We ran PBEsol on lattice diffusion of Fe in Cu (remark: the same calculation in r2SCAN missed its lab check) and found that its activation energy for migration of the Fe–vacancy pair on Cu sites is 0.92 eV.